Computed values

* SnSi6C7 [R3m, no. 160], +3% uniaxial strain along [11-20]: GFN1-xTB (tight binding) theoretical band gap 1.92 eV
* cubic lanthanum oxide [Ia-3, no. 206], +1.6% biaxial strain in the (111) plane: r2SCAN+D3(BJ) theoretical smallest direct gap 4.027 eV; vs experiment: La2O3 (C-form, Ia-3): optical gap 5.6 eV (film, onset of strong absorption, UV absorption edge)
* GeO2 [Ima2]: GGA-PBEsol formation energy -1.63 eV per atom; vs experiment: GeO2 (phase not stated): formation enthalpy -580 kJ/mol (298 K)
* HfZrRe2Si2 [P-62m, no. 189]: SevenNet-0 (machine-learned potential) formation energy -0.77 eV per atom
* A-gadolinium oxide: r2SCAN meta-GGA largest spin moment on one atom 6.837 μB
* L21 Ru2FeSi: r2SCAN meta-GGA magnetic moment 1.02 μB per atom
* RuIr [P4/mmm, no. 123]: GGA-PBEsol resistivity times mean free path, ρλ (in the basal plane) 3.855 10⁻¹⁶ Ω m², resistivity times mean free path, ρλ (along c) 4.060 10⁻¹⁶ Ω m²
* Pb2AsVO6 [P4/mmm]: GGA-PBEsol density of states at the Fermi level 0.244 states/eV per atom, spin polarisation near the Fermi level 63.19 %, largest spin moment on one atom 0.837 μB